First-principles data

- Rb2NiAs2 (space group #63): HSE06 with spin-orbit coupling HSE06 direct–fundamental gap difference including SOC 0.04 eV, SOC-induced band gap narrowing (HSE06) 0.00 eV
- KBa2CrTe5 (space group #11): r2SCAN+rVV10 computed band gap 0.0 eV
- Re3P (space group #12): GGA-PBE cell volume per atom 14 A^3/atom
- V2Al (space group #139): r²SCAN bulk modulus B0 126 GPa
- Mn2Co5Sb (space group #141): r²SCAN formation energy per atom -0.1 eV/atom
- Sr2Fe2W2O11 (space group #155): r2SCAN+U formation energy per atom -2.3 eV/atom
- NiTa2Se5 (space group #15): r2SCAN+rVV10 formation energy per atom -0.8 eV/atom
- Co4S15 (space group #6): r2SCAN+rVV10 volumetric mass density 3.30 g/cc, energy relative to competing phases 30 meV per atom, atomization energy per atom 3.77 eV/atom
- MoRe2Se4 (space group #2): r²SCAN volumetric mass density 8.59 g/cc, atomization energy per atom 4.98 eV/atom
- Bi2SnSe4 (space group #166): r2SCAN+rVV10 modulus of rigidity (G) 23 GPa, Young's modulus E 56 GPa
- K2CdSn (space group Cmcm): HSE computed band gap 0.3 eV
- K2CuRhCl6 (space group Fm-3m): r²SCAN r2SCAN electronic dielectric constant 8.07
- BaAlBO4 (space group #159): r²SCAN volumetric mass density 4.47 g/cc, energy relative to competing phases 29 meV per atom, atomization energy per atom 6.40 eV/atom
- RbCr3TeO8 (space group #12): r2SCAN+U cell volume per atom 16 A^3/atom
- NaBaN (space group P4/mmm): r²SCAN volumetric mass density 3.76 g/cc, atomization energy per atom 2.72 eV/atom, density of states at the Fermi energy 0.661 per eV per atom
- Co3Ru2Br12 (space group #157): r2SCAN+U cell volume per atom 28 A^3/atom